| Formula | Symmetry | Case | Theory | Remark | Result |
|---|---|---|---|---|---|
| atomic H adsorbed on Al-terminated θ-CuAl2(001) precovered with 4.1 CH3 per nm² | - | in-plane cell area 1.46 nm² | RPBE//rev-vdW-DF2 | the same calculation in rev-vdW-DF2 missed its lab check on clean surfaces; the surface itself rearranges | E_f [reference species: H2(g)] -0.04 eV; change in E_ads with respect to the pristine surface (positive = less strongly bound) 0.00 eV |
| anion-substituted rock-salt Al0.75Sc0.25N with O on 6.25% of the anion sublattice and compensating vacancies on 2.08% of the cation sublattice | - | unstressed, disorder represented by a single Al35Sc12N45O3 quasirandom cell | r²SCAN+rVV10 | - | average QTAIM atomic charge of Al 2.53 e; average QTAIM atomic charge of Sc 1.91 e; average QTAIM atomic charge of N -2.37 e; average QTAIM atomic charge of O -1.58 e |
| Cl-terminated Si(100)-(2×1) (one Cl per dimer atom) | - | etch step (*Si)2(*SiCl)SiCl + CF2(g) → (*Si)(*SiCl)SiCl-CF2-*Si (CF2 inserting into the Si-Si back bond), simulation cell of 1.18 nm² | r²SCAN+rVV10 | so low a frequency is only rough | lower limit of the transition-state imaginary vibrational frequency 89 cm^-1 |
| A-lanthanum(III) oxide | - | oxygen divacancy, charge +1, spin 1/2, on the O site with 6 La at a mean 2.73 Å and the O site with 4 La at a mean 2.39 Å, about Cs symmetry, nucleus: La with 6 O at 2.32 to 2.76 Å, 6.82 Å from the atom with the most spin, mean of 2 alike | r²SCAN on HSE06 geometries | hardly checked against measurements for such a metal; the orbital term is left out, and may be large; the isotropic part lacks core polarization | ¹³⁹La Fermi contact hyperfine coupling 158 MHz; b(¹³⁹La) (A∥ = a_iso + 2b) 19.5 MHz |
| perovskite SrHfO3 with 2 Y for Sr and 1 Sr vacancy in 8 formula units | - | lowest arrangement found, stress-free, space group Pm, pseudocubic axes a ≤ b ≤ c | r²SCAN+rVV10 | not checked against measurements | cell length a 4.015 Å; b 4.040 Å; c 4.050 Å; V/f.u. 65.69 Å³; average bond angle at the anions bridging octahedra 152.7 deg; largest departure of a unit-cell angle from 90° 0.9 deg |
| indium gallium zinc oxide (InGaZnO4) | P2/m | oxygen self-interstitial paired with interstitial hydrogen, no cation disorder, net spin moment 0 μB in charge state +1 and 1 μB in charge state 0, charge state +1 being a metastable configuration | r²SCAN | one charge is never the lowest (negative U); one vibration describes it poorly; from an extrapolated curve; such values missed their lab check | S_HR in charge state +1, from the geometry of charge state 0 47; S_HR in charge state 0, from the geometry of charge state +1 92 |
| α-cristobalite SiO2(101) with 4.9 single silanols per nm² | - | band of the O-H stretch of OH bonded to Hf (the 2nd highest in wavenumber of 3 such; one mode per cell) at the reacting site before the step Hf-O-H* + SiCl4 → Hf-O-SiCl3* + HCl (earlier: HfCl4 binds at O-H and loses Cl as HCl, then H2O replaces the grafted group's Cl with OH, releasing HCl (three times)), 1.6 nm² cell | rev-vdW-DF2 | - | d_avg of the bonds involved in the stretching mode 0.969 Å |
| PtAl2 | Fm-3m | Pt on Al's site paired with one Al vacancy | r²SCAN | not checked against measurements; its lowest form is 2 × Al vacancy plus Pt interstitial; a lower path may exist | migration volume 6.2 Å³; ν_0 (Vineyard) 17 THz; modulus of the transition state's imaginary vibrational frequency 2.9 THz |